r2SCAN meta-GGA run on C6 Nb5 Ta1 (C2/m) finished: partial DOS of Ta 5d states at EF per eV and Ta atom = 0.36, partial DOS of Nb 4d states at EF per eV and Nb atom = 0.50, partial DOS of C 2p states at EF per eV and C atom = 0.15
r2SCAN meta-GGA run on Cu1 In3 Pd2 (P4/mmm) finished: partial DOS of Pd 4d states at EF per eV and Pd atom = 0.18, partial DOS of Cu 3d states at EF per eV and Cu atom = 0.10, partial DOS of In 5s states at EF per eV and In atom = 0.10, partial DOS of In 5p states at EF per eV and In atom = 0.28
r²SCAN+rVV10 run on Cl6 La2 Rb1 (C2/c) finished: partial DOS of La 5d states at EF per eV and La atom = 0.23, partial DOS of La 4f states at EF per eV and La atom = 0.23, partial DOS of Cl 3p states at EF per eV and Cl atom = 0.008
r2SCAN meta-GGA run on Al1 Cr4 Mn1 (P4/mmm) finished: partial DOS of Cr 3d states at EF per eV and Cr atom = 0.45, partial DOS of Mn 3d states at EF per eV and Mn atom = 0.36, partial DOS of Al 3p states at EF per eV and Al atom = 0.070
r²SCAN+rVV10 run on Np3 Rb4 Se8 Tl1 (R-3m) finished: partial DOS of Tl 6s states at EF per eV and Tl atom = 0.65, partial DOS of Tl 6p states at EF per eV and Tl atom = 0.006, partial DOS of Np 6d states at EF per eV and Np atom = 0.097, partial DOS of Np 5f states at EF per eV and Np atom = 0.60, partial DOS of Se 4p states at EF per eV and Se atom = 0.23
r2SCAN meta-GGA run on Co1 Ni1 (C2/m) finished: partial DOS of Co 3d states at EF per eV and Co atom = 0.85, partial DOS of Ni 3d states at EF per eV and Ni atom = 0.57
r2SCAN meta-GGA run on Fe1 Pt6 Rh1 (P4/mmm) finished: partial DOS of Fe 3d states at EF per eV and Fe atom = 0.70, partial DOS of Rh 4d states at EF per eV and Rh atom = 1.83, partial DOS of Pt 5d states at EF per eV and Pt atom = 0.81
r²SCAN+rVV10 run on Ba5 La1 Se6 (C2/m) finished: partial DOS of Ba 5d states at EF per eV and Ba atom = 0.40, partial DOS of La 5d states at EF per eV and La atom = 0.58, partial DOS of La 4f states at EF per eV and La atom = 0.091, partial DOS of Se 4p states at EF per eV and Se atom = 0.024
r2SCAN meta-GGA run on Ba4InIr3O12 (C2/m) finished: partial DOS of Ba 5d states at EF per eV and Ba atom = 0.053, partial DOS of In 5s states at EF per eV and In atom = 0.004, partial DOS of In 5p states at EF per eV and In atom = 0.021, partial DOS of Ir 5d states at EF per eV and Ir atom = 0.97, partial DOS of O 2p states at EF per eV and O atom = 0.20
r2SCAN meta-GGA run on Ag1 Si3 Sr2 Zn4 (P-4m2) finished: partial DOS of Sr 4d states at EF per eV and Sr atom = 0.41, partial DOS of Ag 4d states at EF per eV and Ag atom = 0.050, partial DOS of Zn 3d states at EF per eV and Zn atom = 0.014, partial DOS of Si 3p states at EF per eV and Si atom = 0.40
r2SCAN meta-GGA run on Ca2MgNi2 (C2/c) finished: partial DOS of Ca 3d states at EF per eV and Ca atom = 0.27, partial DOS of Ni 3d states at EF per eV and Ni atom = 0.37
r2SCAN meta-GGA run on Pt7 V1 (I4/mmm) finished: partial DOS of V 3d states at EF per eV and V atom = 1.68, partial DOS of Pt 5d states at EF per eV and Pt atom = 1.03